First-principles data

Calculations on Nb2Ba3RaO9 (space group P3, No. 143) with DFT-PBEsol yield a mass density of 6.46 g/cm³.

With r2SCAN+rVV10, we obtain for rock-salt CdTe a mass density of 7.22 g/cm³, a signed distance to the hull of all other phases (positive above) of 119 meV atom⁻¹, an atomisation energy per atom of 2.31 eV per atom and a DOS at EF of 0.42 per eV per atom. Experiment gives CdTe (F-43m) a density of 5.84 g/cm³ and a cohesive energy of 94.6 kcal/mol (atomization energy per formula unit).

Calculations on C3S2Cl4 (space group Cmcm, No. 63) with r2SCAN+rVV10 yield a mass density of 2.02 g/cm³, a signed distance to the hull of all other phases (positive above) of 141 meV atom⁻¹ and an atomisation energy per atom of 3.90 eV per atom.

With DFT (r2SCAN), we obtain for ZnLa2As4 (space group I-4m2, No. 119) a mass density of 6.38 g/cm³, a signed distance to the hull of all other phases (positive above) of 66 meV atom⁻¹, an atomisation energy per atom of 4.05 eV per atom and a DOS at EF of 0.31 per eV per atom.

With r2SCAN+rVV10, we obtain for AgKTe (space group P4/nmm, No. 129) a mass density of 5.11 g/cm³, a signed distance to the hull of all other phases (positive above) of 15 meV atom⁻¹ and an atomisation energy per atom of 2.93 eV per atom.

With DFT (r2SCAN), we obtain for NbTi2B6 (space group P6/mmm, No. 191) a mass density of 5.34 g/cm³, a signed distance to the hull of all other phases (positive above) of -5 meV atom⁻¹, an atomisation energy per atom of 6.89 eV per atom and a DOS at EF of 0.22 per eV per atom.

Calculations on ZrLa2CaO6 (space group R3, No. 146) with DFT (r2SCAN) yield a mass density of 5.44 g/cm³, a signed distance to the hull of all other phases (positive above) of 76 meV atom⁻¹ and an atomisation energy per atom of 6.85 eV per atom.

Calculations on W2Ti5B10C2 (space group R-3m, No. 166) with DFT (r2SCAN) yield a mass density of 7.28 g/cm³, a signed distance to the hull of all other phases (positive above) of 66 meV atom⁻¹, an atomisation energy per atom of 6.98 eV per atom and a DOS at EF of 0.20 per eV per atom.

With r2SCAN+rVV10, we obtain for Au2RbBr7 (space group C2, No. 5) a mass density of 4.85 g/cm³ and an atomisation energy per atom of 2.39 eV per atom.

With r2SCAN+rVV10, we obtain for Ni6MnGeTe (space group Cmcm, No. 63) a mass density of 8.42 g/cm³, an atomisation energy per atom of 4.62 eV per atom and a DOS at EF of 0.381 per eV per atom.

Calculations on Ni2VLuSb2 (space group I-42d, No. 122) with DFT (r2SCAN) yield a mass density of 8.70 g/cm³, a signed distance to the hull of all other phases (positive above) of 65 meV atom⁻¹, an atomisation energy per atom of 4.44 eV per atom and a DOS at EF of 0.46 per eV per atom.

Calculations on SrAgSb (space group P63/mmc) with DFT (r2SCAN) yield a mass density of 6.14 g/cm³, a signed distance to the hull of all other phases (positive above) of -99 meV atom⁻¹ and an atomisation energy per atom of 3.28 eV per atom.